Computed values

crystal; symmetry; functional; remark; highest Γ-point phonon frequency [cm-1]
Co2SbAsTe2; P21; PET-MAD-S 1.6 (machine-learned potential); without LO-TO splitting; 274
Ti2Cu2C (titanium copper carbide); R-3m, #166; PBEsol; without LO-TO splitting; 689